Calculated properties

When CsW2NO2F14 (P-1) is calculated with r2SCAN+rVV10, the volume is 14.3 Å³ per atom. When GaCs3OS2 (P21/c) is calculated with r²SCAN, the shear modulus is 9 GPa and the Young's modulus is 25 GPa. We ran r²SCAN on Sc2TcAg (P4/mmm) and found that its magnetic moment is 0.00 μB per atom. We ran r²SCAN on Hf2WC3 (R-3m) and found that its bulk modulus is 289 GPa.